Computed values

Within LDA, Sc$_2$GaSi$_2$ (P4/mbm, no. 127) is found to have a formation energy of -0.75 eV/atom.

Sn7Ge3Si2 (P3m1) was studied in GGA-PBEsol, where its volume equals 29.1 Å³/atom.